Computed values

vacuum-separated ZrO₂ (111) slab containing 8 cation layers and constructed from the monoclinic structure (space group P21/c), with 4 adsorbed H₂O per face in a 49 Å² surface unit cell
functional: PBEsol on r²SCAN+rVV10 geometries
remark: not checked against measurements; sensitive to the arrangement of H
magnitude of the difference between its faces' vacuum levels: 0.00 eV

a free-standing (100) film of 8 cation layers cut from tetragonal (P42/nmc) HfO2, indexed on a 3.6 × 3.6 × 5.2 Å cell, with 3 × (O replaced by NH) on each face per 37 Å² cell
functional: PBEsol on r²SCAN+rVV10 geometries
remark: not checked against measurements; it may have no barrier to the lower form; sensitive to the arrangement of H; only metastable
magnitude of the difference between its faces' vacuum levels: 0.00 eV

vacuum-separated Hf₀.₅Zr₀.₅O₂ (110) slab containing 8 cation layers and constructed from the monoclinic structure (space group P21/c), cations ordered in alternating Hf and Zr planes, 2 H₂O per surface, in-plane cell area 38 Å²
functional: r²SCAN+rVV10
remark: not checked against measurements; sensitive to the arrangement of H
magnitude of the difference between its faces' vacuum levels: 0.02 eV
change in ionisation energy from the bare film (from the bulk band edge, mean of both faces): -0.33 eV

unsupported (112̄0) slab of corundum-type α-Ga₂O₃ (space group R3̄c) containing 6 cation layers, H₂O adsorbed on both surfaces at 4 per 39 Å² each, indexed to lattice parameters 5.0, 5.0 and 13.4 Å
functional: r²SCAN on r²SCAN+rVV10 geometries
remark: not checked against measurements; some molecules are loosely bound and turn easily; sensitive to the arrangement of H
magnitude of the difference between its faces' vacuum levels: 0.03 eV

(110) slab in vacuum with 10 cation layers cleaved from bulk rock-salt MgO (space group Fm-3m), 2×2 supercell, 2 HF adsorbed on each surface per 50 Å² cell
functional: PBEsol on r²SCAN+rVV10 geometries
remark: not checked against measurements; sensitive to the arrangement of H
magnitude of the difference between its faces' vacuum levels: 0.00 eV

free-standing TiO₂ in the rutile structure (P42/mnm, (101) slab, thickness = 6 cation layers), 2×1 supercell, 1 H₂O adsorbed on each surface per 50 Å² cell
functional: r²SCAN+rVV10
remark: not checked against measurements; sensitive to the arrangement of H
magnitude of the difference between its faces' vacuum levels: 0.01 eV
change in ionisation energy from the bare film (from the bulk band edge, mean of both faces): -0.46 eV

free-standing Al₂O₃(100) (θ parent phase, C2/m, thickness of 6 cation layers), indices based on a 11.8 × 2.9 × 5.6 Å unit cell, 2×1 supercell, coverage of 5 H₂O per 33 Å² on each side
functional: LDA on r²SCAN+rVV10 geometries
remark: not checked against measurements; some molecules are loosely bound and turn easily; sensitive to the arrangement of H
magnitude of the difference between its faces' vacuum levels: 0.03 eV

isolated GaN(101̄0) slab of 6 cation planes built from the P6_3mc wurtzite phase, 2×1 supercell, 5 H₂O adsorbed on each surface per 33 Å² cell
functional: PBEsol on r²SCAN+rVV10 geometries
remark: not checked against measurements; some molecules are loosely bound and turn easily; sensitive to the arrangement of H
magnitude of the difference between its faces' vacuum levels: 0.02 eV